Simulation summary

- tetragonal BaTiO3 in P4mm, B on Ba's site, with the pure elements as reservoirs: HSE06 (remark: the perfect host is probably unstable at 0 K; not checked against measurements) formation energy with Fermi level in mid gap 2.15 eV, most stable charge with Fermi level in mid gap 1 e, formation energy with Fermi level at valence band top (charge +1) 0.47 eV, formation energy with Fermi level at valence band top (charge 0) 3.80 eV
- gas-phase dissociative attachment (e + CO(OH)2 → OH⁻ + HOCO), parent molecule: carbonic acid: CCSD(T)//ωB97X-D3(BJ) (remark: not checked against measurements) thermochemical threshold energy at 0 K 2.99 eV
- low-density a-InGaZnO4 model with ρ = 4.75 g·cm⁻³, O atom (neighbours Ga at 1.81 Å (which has 4 O), In at 2.12 Å (6 O), In at 2.15 Å (6 O); 1.58 Å from the defect) at an O vacancy (charge +2; the missing O was bonded to 3 In and 1 Ga; nearest metals In at 2.0 Å, Ga at 2.2 Å, In at 2.4 Å, In at 2.8 Å and Zn at 3.5 Å): HSE06 on r2SCAN geometries (remark: such values missed their lab check; a learned potential made the glass) quadrupole coupling C_Q of ¹⁷O 5.49 MHz, field-gradient asymmetry η 0.32
- C in Fd-3m, zinc at a substitutional site (Zn_C), minimum-energy configuration at every charge state: DD-r2SCAN transition level above valence band (-1/-2) 3.17 eV, pressure coefficient of the transition level's height above the valence band (-1/-2) 2 meV/GPa, pressure coefficient of the transition level's depth below the conduction band (-1/-2) 3 meV/GPa
- GaAs, arsenic–gallium divacancy (V_As–V_Ga), charge -1, spin 1/2, about Cs symmetry, nucleus: As with 4 Ga at 2.44 to 2.49 Å, 2.47 Å from the atom with the most spin, mean of 2 alike: PBEsol on HSE06 geometries (remark: this charge is never the stable one; the isotropic part lacks core polarization; in a test radical the isotropic part was over 25% off the all-electron value) isotropic ⁷⁵As hyperfine coupling a 25.1 MHz, axial ⁷⁵As hyperfine coupling b (A∥ = a + 2b) 11.5 MHz
- Rh adatom on a pseudomorphic monolayer of Cu on Rh(111): transition-state theory on PBEsol (remark: not checked against measurements; the added element's arrangement is assumed) rate per path of hopping in the easiest direction (25 °C) 4.8e+10 s⁻¹, rate per path of hopping in the easiest direction (100 °C) 1.1e+11 s⁻¹
- parallel bilayer of MoS2 with its upper layer shifted 1/6 of the cell's long diagonal from AbA AbA stacking, at +1% biaxial strain, sites lettered from the bottom, anions in capitals, AbA BcB is at 1/3: r2SCAN+rVV10 (remark: not checked against measurements) energy relative to AbA BcB stacking 44.96 meV per unit cell, interlayer spacing between the facing atomic planes 3.454 Å, electrostatic potential step (vacuum above minus below) -9.1 mV
- gas-phase reaction BMe2(NHMe) → BHMe2 + HN=CH2: r2SCAN-D4//PBE0-D3(BJ) (remark: not checked against measurements; the saddle lies below the separated products) activation enthalpy at 298 K (one step) 248.0 kJ/mol
- neutral Na atom interacting with a neutral Se atom in vacuum, lowest electronic state found, head-on collision, vs. center-of-mass energy: scalar-relativistic MP2 (remark: not checked against measurements) distance of closest approach (at 1000 eV) 0.454 Å, distance of closest approach (at 3000 eV) 0.2992 Å
- amorphous In-Ga-Zn oxide (In:Ga:Zn = 3:1:1), In atom (bonded to 6 O; 3.50 Å from the defect) at an O vacancy (charge 0; the missing O was bonded to 3 In and 1 Ga; nearest metals Ga at 1.6 Å, In at 1.8 Å, In at 2.4 Å, In at 2.7 Å and In at 3.4 Å): r2SCAN (remark: such values missed their lab check, which had only other elements; a learned potential made the glass) quadrupole coupling C_Q of ¹¹⁵In -249 MHz, field-gradient asymmetry η 0.23
- reaction Al(acac)* → Al* + acac* on Al/Sc-terminated Al3Sc(111), acac: acetylacetonate: r2SCAN+rVV10//rev-vdW-DF2 (remark: the same calculation in rev-vdW-DF2 missed its lab check; DFT didn't follow the whole path) activation barrier from the adsorbed reactant 1.05 eV
- single Ir atom on suspended graphene with a hexavacancy (one C6 ring missing) whose 6 rim atoms are each saturated with one H: r2SCAN+rVV10 (remark: this method missed its lab check) energy relative to the free atom (at the transition state for passing through) -1.63 eV, energy relative to bulk Ir (at the transition state for passing through) 5.96 eV, energy relative to an adatom on the pristine sheet (at the transition state for passing through) -0.44 eV